## Fe₄P₁₂Zr (space group #204)
r²SCAN results
net magnetic moment μ: 0.00 Bohr magnetons per atom

## Cs₄Ni₂O₅ (space group #12)
r²SCAN results
net magnetic moment μ: 0.00 Bohr magnetons per atom

## AlCu₃S₄ (space group #121)
r2SCAN+rVV10 results
net magnetic moment μ: 0.00 Bohr magnetons per atom

## Cs2K3AgAs2 (space group C2221)
r2SCAN+rVV10 results
net magnetic moment μ: 0.00 Bohr magnetons per atom